Computed values

- gaseous PMe2, name: dimethylphosphorus: G0W0@ωB97X-D3(BJ)//ωB97X-D3(BJ) (remark: not checked against measurements) IE of occupied level 7, numbered from the top with degenerate levels merged 15.0 eV, IE of occupied level 8, numbered from the top with degenerate levels merged 15.2 eV, IE of occupied level 9, numbered from the top with degenerate levels merged 17.2 eV, IE of occupied level 10, numbered from the top with degenerate levels merged 17.8 eV, IE of occupied level 11, numbered from the top with degenerate levels merged 22.6 eV, IE of occupied level 12, numbered from the top with degenerate levels merged 23.8 eV
- gaseous Si(vinyl)4, name: tetravinylsilane: G0W0@ωB97X-D3(BJ)//ωB97X-D3(BJ) IE of occupied level 7, numbered from the top with degenerate levels merged 15.6 eV, IE of occupied level 8, numbered from the top with degenerate levels merged 16.6 eV, IE of occupied level 9, numbered from the top with degenerate levels merged 18.8 eV, IE of occupied level 10, numbered from the top with degenerate levels merged 19.7 eV
- gaseous Co(C2H4), name: (ethylene)cobalt: G0W0@ωB97X-D3(BJ)//ωB97X-D3(BJ) (remark: not checked against measurements; a ground state's spin is unsure; spin-contaminated) IE of occupied level 7, numbered from the top with degenerate levels merged 9.3 eV, IE of occupied level 8, numbered from the top with degenerate levels merged 9.9 eV, IE of occupied level 9, numbered from the top with degenerate levels merged 11.1 eV, IE of occupied level 10, numbered from the top with degenerate levels merged 11.5 eV, IE of occupied level 11, numbered from the top with degenerate levels merged 13.1 eV, IE of occupied level 12, numbered from the top with degenerate levels merged 13.2 eV
- gaseous Se(vinyl)2, name: divinylselenium: G0W0@ωB97X-D3(BJ)//ωB97X-D3(BJ) IE of occupied level 7, numbered from the top with degenerate levels merged 15.8 eV, IE of occupied level 8, numbered from the top with degenerate levels merged 16.2 eV, IE of occupied level 9, numbered from the top with degenerate levels merged 18.3 eV, IE of occupied level 10, numbered from the top with degenerate levels merged 19.5 eV
- gaseous MoOF3, name: trifluorooxomolybdenum: G0W0@ωB97X-D3(BJ)//ωB97X-D3(BJ) (remark: not checked against measurements) IE of occupied level 7, numbered from the top with degenerate levels merged 16.2 eV, IE of occupied level 8, numbered from the top with degenerate levels merged 16.4 eV, IE of occupied level 9, numbered from the top with degenerate levels merged 16.9 eV, IE of occupied level 10, numbered from the top with degenerate levels merged 17.1 eV, IE of occupied level 11, numbered from the top with degenerate levels merged 17.3 eV, IE of occupied level 12, numbered from the top with degenerate levels merged 17.6 eV
- gaseous WPhCl5, name: pentachloro(phenyl)tungsten: G0W0@ωB97X-D3(BJ)//ωB97X-D3(BJ) (remark: not checked against measurements) IE of occupied level 7, numbered from the top with degenerate levels merged 12.5 eV, IE of occupied level 8, numbered from the top with degenerate levels merged 12.6 eV, IE of occupied level 9, numbered from the top with degenerate levels merged 12.9 eV, IE of occupied level 10, numbered from the top with degenerate levels merged 13.1 eV, IE of occupied level 11, numbered from the top with degenerate levels merged 13.4 eV, IE of occupied level 12, numbered from the top with degenerate levels merged 13.6 eV
- gaseous GeCl2I, name: dichloroiodogermyl radical: G0W0@ωB97X-D3(BJ)//ωB97X-D3(BJ) (remark: not checked against measurements) IE of occupied level 7, numbered from the top with degenerate levels merged 12.8 eV, IE of occupied level 8, numbered from the top with degenerate levels merged 13.2 eV, IE of occupied level 9, numbered from the top with degenerate levels merged 13.6 eV, IE of occupied level 10, numbered from the top with degenerate levels merged 13.8 eV, IE of occupied level 11, numbered from the top with degenerate levels merged 14.2 eV, IE of occupied level 12, numbered from the top with degenerate levels merged 17.2 eV
- gaseous OsCp, name: (cyclopentadienyl)osmium: G0W0@ωB97X-D3(BJ)//ωB97X-D3(BJ) (remark: not checked against measurements; a structure keeps a stray imaginary mode) IE of occupied level 7, numbered from the top with degenerate levels merged 14.9 eV, IE of occupied level 8, numbered from the top with degenerate levels merged 18.4 eV, IE of occupied level 9, numbered from the top with degenerate levels merged 18.8 eV, IE of occupied level 10, numbered from the top with degenerate levels merged 23.5 eV, IE of occupied level 11, numbered from the top with degenerate levels merged 27.9 eV
- gaseous Hf(OiPr)2, name: diisopropoxohafnium: G0W0@ωB97X-D3(BJ)//ωB97X-D3(BJ) (remark: not checked against measurements) IE of occupied level 7, numbered from the top with degenerate levels merged 13.9 eV, IE of occupied level 8, numbered from the top with degenerate levels merged 13.9 eV, IE of occupied level 9, numbered from the top with degenerate levels merged 14.9 eV, IE of occupied level 10, numbered from the top with degenerate levels merged 15.4 eV, IE of occupied level 11, numbered from the top with degenerate levels merged 15.7 eV, IE of occupied level 12, numbered from the top with degenerate levels merged 16.2 eV
- gaseous IrCl2, name: iridium dichloride: G0W0@ωB97X-D3(BJ)//ωB97X-D3(BJ) (remark: not checked against measurements) IE of occupied level 7, numbered from the top with degenerate levels merged 12.7 eV, IE of occupied level 8, numbered from the top with degenerate levels merged 12.7 eV, IE of occupied level 9, numbered from the top with degenerate levels merged 12.9 eV, IE of occupied level 10, numbered from the top with degenerate levels merged 14.5 eV, IE of occupied level 11, numbered from the top with degenerate levels merged 15.3 eV, IE of occupied level 12, numbered from the top with degenerate levels merged 15.9 eV
- gaseous YO(OH), name: hydroxooxoyttrium: G0W0@ωB97X-D3(BJ)//ωB97X-D3(BJ) (remark: not checked against measurements) IE of occupied level 7, numbered from the top with degenerate levels merged 32.0 eV
- gaseous TiCl3(NHMe), name: trichloro(methylamido)titanium: G0W0@ωB97X-D3(BJ)//ωB97X-D3(BJ) (remark: not checked against measurements) IE of occupied level 7, numbered from the top with degenerate levels merged 12.9 eV, IE of occupied level 8, numbered from the top with degenerate levels merged 13.3 eV, IE of occupied level 9, numbered from the top with degenerate levels merged 13.4 eV, IE of occupied level 10, numbered from the top with degenerate levels merged 15.4 eV, IE of occupied level 11, numbered from the top with degenerate levels merged 15.8 eV, IE of occupied level 12, numbered from the top with degenerate levels merged 17.2 eV